Calculated properties

| formula | system | theory | remark | mean bond length ⟨r⟩ of the stretching bonds [Å] |
|---|---|---|---|---|
| hydroxylated α-cristobalite SiO2(101) (single silanols, 4.9 OH/nm²) | band of the O-H stretch of weakly hydrogen-bonded OH bonded to Si (the higher in wavenumber of 2 such; 3 modes per cell) at the reacting site after the step O-SiMe3* + [AlMe2(OiPr)]2 → O-Al2Me3(OiPr)2* + SiMe4 (earlier: SiMe3(NMe2) binds at O-H and loses NMe2 as HNMe2), lateral cell size 1.6 nm² | PBEsol | the product may have lower forms | 0.978 |